Nb₄HfN₅ (I4/m, tetragonal) was studied in EV93, where its calculated band gap Eg equals 0.00 eV.
the NiCo(11-20) surface (P-6m2, hexagonal) (film thickness 7.3 Å) was studied in DFT (LDA), where its calculated band gap Eg equals 0.00 eV.